DFT results

* monoclinic Tl2Tm2PaS6 (space group C2/m, no. 12): r²SCAN+rVV10 shifted to the HSE06 gap (remark: 4f levels left out) calculated blueshift of the absorption onset from the bandgap 0.05 eV, direct absorption onset at α = 10 μm⁻¹ 4.56 eV, absorption coefficient at 589 nm from direct transitions 3.0 per μm, theoretical maximum power conversion efficiency of a 0.5 μm thick solar cell from direct absorption 17.8 %
* tetragonal Tm10S19 (space group P42/n, no. 86): r²SCAN shifted to the HSE06 gap (remark: 4f levels left out) calculated blueshift of the absorption onset from the bandgap 1.10 eV, direct absorption onset at α = 10 μm⁻¹ 2.48 eV, absorption coefficient at 589 nm from direct transitions 0.17 per μm, theoretical maximum power conversion efficiency of a 0.5 μm thick solar cell from direct absorption 8.8 %
* tetragonal BaAg2GeS4 (space group I-42m, no. 121): r²SCAN shifted to the HSE06 gap calculated blueshift of the absorption onset from the bandgap 1.23 eV, direct absorption onset at α = 10 μm⁻¹ 3.33 eV, absorption coefficient at 589 nm from direct transitions 0.00 per μm, theoretical maximum power conversion efficiency of a 0.5 μm thick solar cell from direct absorption 3.3 %
* orthorhombic V2O3F (space group Cmcm, no. 63): r²SCAN+U shifted to the HSE06 gap calculated blueshift of the absorption onset from the bandgap 0.08 eV, direct absorption onset at α = 10 μm⁻¹ 2.24 eV, absorption coefficient at 589 nm from direct transitions 1.8 per μm, theoretical maximum power conversion efficiency of a 0.5 μm thick solar cell from direct absorption 20.1 %